Simulation summary

Compound; Space group; Case; Theory; Result
Sc2WB6; P6/mmm, no. 191; -; r2SCAN; cell volume per atom 9.3 Å3/atom
SrLi2SiTe4; I-42m, no. 121; +0.8% biaxial strain in the (001) plane; HSE06; "unit-cell parameter a 7.513 Å; c-axis length 8.561 Å; ρ 4.398 g/cc; mean distance to the closest neighbouring atom 2.712 Å; minimum distance from Sr to its nearest neighbors 3.521 Å; longest Sr–neighbour distance in the first coordination sphere 3.549 Å"